Relaxed structures from a DFT study of Ti on Ga's site at the Ga core of the 30° Shockley partial in GaAs (F-43m)

They can include metastable forms and reference structures, such as a clean host or a free molecule. Learned potentials proposed many of the starting structures, and made any amorphous part.

The defect in the dipole's cell (As288Ga287Ti, charge -1, net moment 2 μB), relaxed in r2SCAN:
576
Lattice="21.4436 -19.6645 0.9696 20.3312 19.6645 -0.8532 0 0 16.0337" pbc="T T T"
As 12.498 9.402 -0.357
Ga 28.725 10.237 -0.285
As 17.194 6.13 -0.185
As 24.15 6.126 -0.155
Ga 19.513 6.941 -0.153
Ga 26.456 6.944 -0.208
As 19.491 9.395 -0.162
As 26.428 9.394 -0.208
Ga 14.832 10.212 -0.23
Ga 21.808 10.212 -0.156
As 14.862 12.673 -0.2
Ga 17.249 3.676 -0.122
Ga 24.213 3.673 -0.104
As 21.814 12.667 -0.118
Ga 17.193 13.488 -0.126
Ga 24.125 13.49 -0.145
As 24.16 15.943 -0.069
Ga 15.157 0.397 0.047
As 17.261 15.943 -0.038
Ga 19.591 16.778 -0.013
As 12.897 -0.434 0.096
Ga 26.831 -2.862 0.221
Ga 12.95 -2.889 0.275
As 29.305 -6.931 0.402
Ga 10.727 -6.253 0.474
Ga 31.655 -6.107 0.534
As 10.717 -3.847 0.478
As 31.747 -3.641 0.459
As 8.396 -6.995 0.602
Ga 6.128 -2.871 0.734
Ga 34.06 -2.832 0.914
As 6.212 -0.406 0.903
Ga 3.957 0.425 0.97
As 41.221 -0.423 1.105
Ga 38.933 0.411 1.164
As 4.226 2.879 1.209
As 34.173 -0.378 1.288
Ga 6.589 3.675 1.276
As 6.64 6.138 1.372
Ga 34.489 3.744 1.504
As 34.527 6.186 1.534
Ga 8.985 6.925 1.553
Ga 11.336 10.232 1.631
As 11.414 2.796 1.682
As 32.191 2.987 1.667
As 13.686 6.123 1.721
Ga 29.908 6.999 1.669
As 29.892 9.437 1.693
Ga 13.726 3.662 1.792
Ga 27.675 3.679 1.842
As 27.621 6.135 1.785
Ga 16.012 6.94 1.804
As 16.002 9.398 1.788
As 22.962 9.39 1.844
Ga 18.327 10.212 1.84
Ga 25.271 10.207 1.805
As 25.265 12.655 1.841
As 9.513 -0.609 1.941
As 30.047 -0.423 1.922
As 18.427 2.855 1.904
As 25.377 2.857 1.904
Ga 20.738 3.67 1.915
As 20.677 6.123 1.859
Ga 22.989 6.938 1.85
As 18.345 12.669 1.88
Ga 20.665 13.49 1.897
As 23.212 -0.419 2.041
Ga 25.51 0.405 2.001
As 20.718 15.945 1.984
Ga 23.036 16.78 1.962
As 16.265 -0.416 2.098
Ga 11.696 0.367 2.076
Ga 18.561 0.405 2.058
As 18.73 -16.789 2.21
Ga 21.044 -15.959 2.179
As 21.033 -3.686 2.187
Ga 16.392 -2.868 2.209
Ga 23.341 -2.869 2.193
As 21.108 -13.503 2.252
Ga 16.498 -12.67 2.311
Ga 23.43 -12.685 2.263
As 16.502 -10.22 2.333
As 23.452 -10.228 2.289
Ga 18.81 -9.406 2.29
Ga 25.777 -9.414 2.333
As 18.787 -6.954 2.27
As 25.77 -6.957 2.305
Ga 14.15 -6.148 2.346
Ga 21.098 -6.139 2.255
As 14.1 -3.696 2.289
As 28.057 -3.679 2.267
Ga 30.391 -2.837 2.323
Ga 28.097 -6.134 2.375
Ga 32.17 0.643 2.364
As 30.452 -10.261 2.484
Ga 11.876 -9.433 2.462
As 11.858 -6.993 2.489
Ga 9.547 -2.961 2.461
As 32.812 -6.964 2.566
Ga 7.236 -6.191 2.623
As 7.252 -3.755 2.689
Ga 35.15 -6.164 2.771
As 35.232 -3.708 2.884
Ga 7.526 0.398 2.893
Ga 37.574 -2.893 2.956
As 2.841 -0.419 2.974
Ga 0.557 0.419 3.036
As 37.793 -0.437 3.154
Ga 35.511 0.365 3.248
As 7.78 2.837 3.288
As 35.618 2.854 3.459
Ga 10.156 3.583 3.603
As 10.162 6.071 3.594
Ga 33.379 6.989 3.557
Ga 31.083 3.843 3.68
As 31.05 6.258 3.675
Ga 12.492 6.921 3.702
As 12.5 9.394 3.661
Ga 28.737 10.226 3.72
As 14.922 2.846 3.838
As 28.841 2.855 3.828
As 17.188 6.122 3.824
Ga 26.463 6.949 3.795
As 19.49 9.392 3.846
As 26.432 9.399 3.797
Ga 14.831 10.212 3.783
As 14.856 12.674 3.82
As 21.913 2.854 3.927
Ga 17.244 3.667 3.889
Ga 24.214 3.672 3.902
As 24.157 6.126 3.851
Ga 19.508 6.937 3.856
Ga 21.807 10.211 3.852
As 21.818 12.667 3.89
Ga 17.187 13.486 3.89
Ga 24.131 13.49 3.861
As 24.177 15.947 3.94
As 26.626 -0.424 4.043
Ga 22.052 0.403 4.034
Ga 28.913 0.371 3.95
As 17.251 15.941 3.992
Ga 19.575 16.776 4.005
As 19.759 -0.418 4.053
Ga 15.059 0.398 4.083
As 22.186 -16.783 4.177
Ga 17.579 -15.965 4.232
Ga 24.517 -15.955 4.187
As 17.57 -3.691 4.209
As 24.533 -3.692 4.212
Ga 19.868 -2.869 4.18
Ga 26.853 -2.868 4.238
As 12.747 -0.438 4.178
As 17.641 -13.506 4.298
As 24.586 -13.498 4.271
Ga 19.952 -12.684 4.264
Ga 26.921 -12.687 4.334
As 19.967 -10.228 4.29
Ga 15.348 -9.41 4.347
Ga 22.283 -9.411 4.289
As 15.325 -6.963 4.332
As 22.267 -6.957 4.268
Ga 17.628 -6.142 4.275
Ga 24.587 -6.145 4.292
Ga 12.935 -2.885 4.295
As 13.049 -10.241 4.433
As 26.952 -10.224 4.352
As 29.3 -6.934 4.408
As 31.665 -3.588 4.413
Ga 29.288 -9.409 4.46
Ga 10.683 -6.155 4.496
Ga 31.632 -6.073 4.51
As 10.645 -3.694 4.513
As 8.389 -6.995 4.608
Ga 6.163 -2.901 4.736
Ga 32.25 0.645 4.85
Ga 34.048 -2.847 4.868
As 6.345 -0.436 4.884
Ga 4.049 0.418 4.97
As 41.158 -0.423 5.133
Ga 38.871 0.414 5.207
As 4.241 2.877 5.213
As 34.375 -0.431 5.276
Ga 6.592 3.685 5.276
As 6.643 6.145 5.377
Ga 34.51 3.749 5.481
As 34.535 6.189 5.54
As 32.226 2.971 5.63
Ga 8.987 6.929 5.558
Ga 11.329 10.254 5.631
As 11.378 2.781 5.705
As 13.677 6.105 5.736
Ga 29.903 7.004 5.705
As 29.891 9.439 5.714
Ga 13.717 3.639 5.809
Ga 27.669 3.682 5.814
As 27.616 6.138 5.791
Ga 16.007 6.929 5.814
As 16 9.388 5.797
Ga 18.326 10.204 5.849
Ga 25.27 10.202 5.812
As 30.235 -0.355 5.929
As 18.435 2.855 5.909
As 25.373 2.855 5.909
Ga 20.744 3.671 5.92
As 20.68 6.123 5.865
Ga 22.991 6.937 5.854
As 22.961 9.389 5.85
As 25.26 12.65 5.852
As 18.347 12.661 5.887
Ga 20.666 13.486 5.903
Ga 18.594 0.406 6.035
Ga 25.48 0.402 6.032
As 20.721 15.941 5.986
Ga 23.035 16.781 5.963
As 16.31 -0.425 6.054
As 23.192 -0.423 6.062
As 18.717 -16.787 6.223
Ga 21.034 -15.956 6.191
As 21.039 -3.688 6.196
Ga 16.409 -2.877 6.205
Ga 23.35 -2.873 6.195
Ga 11.617 0.371 6.237
As 21.103 -13.5 6.263
Ga 16.505 -12.668 6.316
Ga 23.424 -12.678 6.273
As 16.505 -10.219 6.343
As 23.452 -10.221 6.298
Ga 18.813 -9.406 6.3
Ga 25.779 -9.407 6.344
As 18.789 -6.954 6.282
As 25.776 -6.947 6.314
Ga 14.164 -6.165 6.342
Ga 21.099 -6.14 6.265
As 14.121 -3.715 6.277
As 28.073 -3.659 6.282
Ga 30.399 -2.784 6.324
Ga 11.881 -9.453 6.444
As 11.873 -7.018 6.442
Ga 28.106 -6.121 6.384
As 30.451 -10.257 6.492
As 32.791 -6.933 6.558
Ga 7.233 -6.211 6.637
Ga 9.529 -3.013 6.619
As 7.228 -3.774 6.724
Ga 35.133 -6.149 6.786
As 35.177 -3.69 6.895
As 2.845 -0.416 6.941
Ga 37.529 -2.878 6.967
Ga 0.565 0.422 7.011
Ga 7.338 0.427 6.974
As 9.512 -0.619 7.245
As 37.703 -0.418 7.204
Ga 35.409 0.443 7.334
As 7.754 2.851 7.3
As 35.598 2.901 7.48
Ga 10.148 3.597 7.628
As 10.153 6.08 7.604
Ga 33.375 6.986 7.565
Ga 31.083 3.728 7.666
As 31.07 6.179 7.673
Ga 12.488 6.929 7.708
As 12.495 9.404 7.661
Ga 28.727 10.226 7.73
As 14.947 2.847 7.845
As 28.809 2.888 7.827
As 17.196 6.129 7.833
Ga 26.454 6.944 7.801
As 26.427 9.393 7.805
Ga 14.83 10.212 7.788
As 14.857 12.673 7.819
Ga 28.99 0.444 7.889
As 21.911 2.853 7.936
Ga 17.258 3.677 7.893
Ga 24.213 3.673 7.908
As 24.15 6.125 7.859
Ga 19.515 6.94 7.864
As 19.491 9.393 7.856
Ga 21.808 10.208 7.861
As 21.81 12.662 7.9
Ga 17.189 13.486 7.891
Ga 24.121 13.48 7.872
As 24.143 15.933 7.95
As 26.692 -0.408 8.021
Ga 22.027 0.401 8.049
As 17.253 15.942 7.979
Ga 19.582 16.777 8.006
As 12.965 -0.461 8.127
As 19.732 -0.418 8.069
Ga 15.211 0.407 8.057
As 22.188 -16.782 8.18
Ga 17.578 -15.959 8.248
Ga 24.519 -15.953 8.19
As 17.564 -3.691 8.219
As 24.536 -3.683 8.22
Ga 19.864 -2.869 8.185
Ga 26.856 -2.856 8.244
As 17.638 -13.501 8.31
As 24.586 -13.497 8.274
Ga 19.95 -12.682 8.276
Ga 26.922 -12.691 8.343
As 19.969 -10.226 8.3
Ga 22.285 -9.408 8.3
As 15.319 -6.966 8.346
As 22.271 -6.953 8.277
Ga 17.623 -6.143 8.285
Ga 24.591 -6.138 8.3
Ga 12.988 -2.922 8.294
As 13.035 -10.233 8.445
As 26.951 -10.226 8.362
Ga 15.341 -9.416 8.357
As 29.294 -6.933 8.42
As 31.641 -3.581 8.422
Ga 29.285 -9.407 8.469
Ga 10.735 -6.307 8.485
Ga 31.623 -6.065 8.524
As 10.758 -3.899 8.49
As 8.396 -7.007 8.616
Ga 6.108 -2.9 8.748
Ga 34.001 -2.809 8.895
As 6.141 -0.428 8.908
Ga 3.903 0.442 8.997
As 41.203 -0.423 9.127
Ga 38.919 0.413 9.186
As 4.22 2.886 9.228
As 34.166 -0.366 9.3
Ga 6.587 3.682 9.299
As 6.637 6.144 9.392
Ga 34.49 3.747 9.522
As 34.527 6.188 9.554
Ga 8.983 6.932 9.573
Ga 11.33 10.253 9.638
As 11.427 2.807 9.693
As 32.189 2.999 9.684
As 13.69 6.127 9.736
Ga 29.909 6.999 9.684
As 29.894 9.436 9.711
As 9.584 -0.626 9.789
Ga 13.744 3.669 9.809
Ga 27.665 3.699 9.843
As 27.617 6.149 9.797
Ga 16.017 6.943 9.821
As 16.003 9.4 9.804
Ga 25.274 10.206 9.821
As 30.034 -0.4 9.947
As 18.435 2.856 9.92
As 25.375 2.861 9.916
Ga 20.744 3.672 9.93
As 20.681 6.124 9.876
Ga 22.993 6.939 9.866
As 22.964 9.391 9.86
Ga 18.328 10.213 9.857
As 18.343 12.668 9.896
As 25.269 12.656 9.856
Ga 20.663 13.488 9.915
Ga 25.507 0.407 10.011
As 20.712 15.943 9.999
Ga 23.027 16.777 9.981
As 16.297 -0.42 10.107
As 23.21 -0.418 10.055
Ga 11.774 0.389 10.063
Ga 18.585 0.407 10.07
As 18.726 -16.788 10.229
Ga 21.039 -15.956 10.198
As 21.033 -3.686 10.2
Ga 16.412 -2.872 10.223
Ga 23.34 -2.869 10.196
As 21.105 -13.501 10.271
Ga 16.499 -12.669 10.33
Ga 23.426 -12.682 10.283
As 23.449 -10.225 10.308
Ga 18.812 -9.406 10.308
As 18.79 -6.954 10.29
As 25.767 -6.953 10.324
Ga 21.101 -6.139 10.272
As 14.124 -3.712 10.309
As 28.041 -3.675 10.297
Ga 30.358 -2.813 10.341
As 16.503 -10.22 10.352
Ga 25.774 -9.411 10.354
Ga 14.162 -6.163 10.36
Ga 28.092 -6.131 10.396
Ga 9.566 -3.014 10.427
Ga 32.164 0.655 10.369
As 30.449 -10.254 10.502
Ga 11.883 -9.449 10.478
As 11.872 -7.013 10.502
As 32.796 -6.935 10.562
Ga 7.242 -6.196 10.639
As 7.257 -3.754 10.698
Ga 35.139 -6.15 10.782
Ga 7.499 0.403 10.797
As 35.199 -3.693 10.874
Ga 37.552 -2.891 10.963
As 2.816 -0.423 10.997
Ga 0.538 0.421 11.056
As 37.782 -0.436 11.175
Ga 35.5 0.367 11.274
As 7.803 2.824 11.289
As 35.615 2.856 11.478
Ga 10.179 3.591 11.626
As 10.164 6.077 11.606
Ga 33.38 6.994 11.578
Ga 31.083 3.853 11.699
As 31.051 6.267 11.694
Ga 12.494 6.93 11.715
As 12.498 9.404 11.668
Ga 28.739 10.23 11.737
As 28.825 2.901 11.834
As 17.193 6.127 11.841
Ga 26.463 6.953 11.814
As 26.434 9.403 11.815
Ga 14.83 10.22 11.796
As 14.852 12.682 11.83
Ga 28.877 0.439 11.931
As 14.933 2.853 11.855
As 21.914 2.855 11.945
Ga 17.253 3.672 11.905
Ga 24.214 3.674 11.917
As 24.158 6.128 11.868
Ga 19.513 6.94 11.873
As 19.493 9.395 11.863
Ga 21.81 10.213 11.869
As 21.821 12.668 11.905
Ga 17.184 13.489 11.904
Ga 24.135 13.491 11.879
As 17.243 15.944 11.998
As 24.184 15.948 11.951
Ga 19.57 16.776 12.02
As 12.789 -0.44 12.149
As 19.759 -0.417 12.076
As 26.612 -0.415 12.056
Ga 15.088 0.405 12.077
Ga 22.052 0.403 12.053
As 22.183 -16.782 12.194
Ga 24.515 -15.953 12.209
As 17.572 -3.69 12.231
As 24.505 -3.688 12.224
Ga 19.871 -2.868 12.197
Ga 17.577 -15.963 12.251
As 17.639 -13.505 12.317
As 24.585 -13.496 12.289
Ga 19.95 -12.683 12.284
As 19.966 -10.227 12.31
Ga 22.282 -9.41 12.308
As 22.266 -6.955 12.288
Ga 17.629 -6.141 12.294
Ga 24.585 -6.14 12.312
Ga 12.946 -2.89 12.298
Ga 26.814 -2.863 12.253
Ga 26.92 -12.687 12.356
As 26.952 -10.222 12.371
Ga 15.349 -9.409 12.368
As 15.327 -6.962 12.356
As 29.299 -6.926 12.429
As 31.656 -3.572 12.431
As 13.05 -10.237 12.458
Ga 29.286 -9.402 12.48
Ga 10.688 -6.156 12.492
Ga 31.633 -6.06 12.527
As 10.655 -3.695 12.495
As 8.392 -6.99 12.626
Ga 6.171 -2.894 12.75
As 6.382 -0.431 12.849
Ga 34.043 -2.847 12.883
Ga 32.24 0.661 12.852
Ga 4.073 0.414 12.956
As 41.154 -0.423 13.156
Ga 38.867 0.414 13.227
As 4.249 2.873 13.225
As 34.358 -0.427 13.298
Ga 6.605 3.666 13.294
As 6.65 6.133 13.388
Ga 34.509 3.753 13.502
As 34.534 6.192 13.561
Ga 8.991 6.927 13.576
Ga 11.332 10.252 13.645
As 11.399 2.8 13.709
As 32.224 2.978 13.65
As 13.684 6.118 13.748
Ga 29.903 7.01 13.726
As 29.89 9.446 13.733
Ga 13.725 3.655 13.824
Ga 27.663 3.691 13.839
As 27.615 6.145 13.813
Ga 16.012 6.939 13.829
As 16.002 9.397 13.81
Ga 25.272 10.206 13.832
As 30.174 -0.326 13.877
As 18.434 2.857 13.929
As 25.369 2.86 13.929
Ga 20.744 3.671 13.939
As 20.681 6.124 13.883
Ga 22.992 6.938 13.873
As 22.963 9.39 13.868
Ga 18.328 10.21 13.864
As 18.349 12.666 13.901
As 25.265 12.654 13.87
Ga 20.669 13.49 13.919
As 20.727 15.945 13.998
Ga 23.045 16.783 13.977
As 16.292 -0.418 14.078
As 23.186 -0.42 14.084
Ga 11.596 0.373 14.144
Ga 18.581 0.406 14.056
Ga 25.474 0.407 14.053
As 18.716 -16.787 14.241
Ga 21.034 -15.956 14.21
As 21.031 -3.686 14.218
Ga 16.399 -2.87 14.221
Ga 23.338 -2.87 14.217
As 21.104 -13.5 14.281
Ga 16.504 -12.665 14.336
Ga 23.425 -12.677 14.293
As 23.452 -10.22 14.316
Ga 18.811 -9.404 14.319
As 18.786 -6.952 14.303
As 25.777 -6.944 14.333
Ga 21.096 -6.139 14.285
As 14.108 -3.701 14.301
As 28.037 -3.636 14.28
As 16.503 -10.217 14.364
Ga 25.78 -9.405 14.363
Ga 14.156 -6.152 14.36
Ga 28.104 -6.108 14.402
Ti 30.422 -2.756 14.443
As 30.454 -10.259 14.507
Ga 11.877 -9.434 14.463
As 11.862 -6.995 14.463
As 32.797 -6.939 14.572
Ga 9.534 -2.965 14.583
Ga 7.236 -6.194 14.656
As 7.24 -3.758 14.737
Ga 35.136 -6.147 14.801
As 35.19 -3.688 14.909
As 2.878 -0.416 14.946
Ga 37.536 -2.879 14.983
Ga 0.59 0.419 15.021
Ga 7.409 0.407 14.954
As 9.577 -0.6 15.059
As 37.703 -0.419 15.223
As 7.767 2.839 15.315
Ga 35.407 0.439 15.353
As 35.598 2.898 15.497
Ga 10.154 3.586 15.641
As 10.159 6.073 15.619
Ga 33.371 6.994 15.584
Ga 31.082 3.727 15.688
As 31.068 6.18 15.692
Ga 12.489 6.928 15.723
As 28.808 2.884 15.848
Ga 28.983 0.436 15.896
As 14.939 2.846 15.863
As 26.682 -0.409 16.042
As 21.909 2.853 15.957
As 19.72 -0.416 16.092
Ga 22.019 0.4 16.072
As 22.196 -16.784 16.194
Ga 24.528 -15.959 16.207
As 17.553 -3.684 16.24
As 24.517 -3.685 16.245
Ga 19.855 -2.867 16.207
Ga 17.578 -15.96 16.265
As 17.639 -13.503 16.327
As 24.591 -13.501 16.289
Ga 19.95 -12.683 16.294
As 19.969 -10.227 16.318
Ga 22.285 -9.409 16.317
As 22.27 -6.955 16.294
Ga 17.615 -6.137 16.304
Ga 24.589 -6.139 16.32
Ga 26.928 -12.697 16.356
As 26.955 -10.231 16.376
Ga 15.336 -9.408 16.376
As 15.309 -6.957 16.365
As 13.029 -10.223 16.463
Ga 29.288 -9.407 16.483
